First-principles data

DFT (PBEsol) predicts that the (11-20) Hg2SSe surface (No. 156) (film 4.3 angstroms in thickness) has a mean distance to the nearest neighbour of 2.472 Å, a distance between the film's outermost nuclei of 2.716 Å and a shortest distance between two atoms of 2.433 Å. DFT (PBE) gives the (010) facet of costibite (CoSbS) (film 9.6 angstroms in thickness) (remark: doubtful) a density of states within about 0.2 eV of the Fermi level of 0.358 states/eV per atom. DFT (PBE) predicts that the (11-20) Cr2AsSb surface (No. 187) (film 3.8 angstroms in thickness) has a work function of 4.99 eV. RPBE gives ZnAl3C3 (No. 160) (remark: doubtful) a density of states within about 0.4 eV of the Fermi level of 0.387 states/eV per atom.